1. InRhF6 (C2/m), isolated sheet, 3 monolayers: optB88-vdW mean electron mass 2.89 electron masses